First-principles data

crystal & space group & theory & remark & hole mass (harmonic mean over directions) [m_e] \\
\hline
Cu$_{2}$PbO$_{2}$ (copper lead oxide) & C2/c & GGA-PBEsol & doubtful & 1.343 \\
ordered ZnSe$_{0.25}$S$_{0.75}$ & P$\bar{4}$3m & SCAN & - & 0.361 \\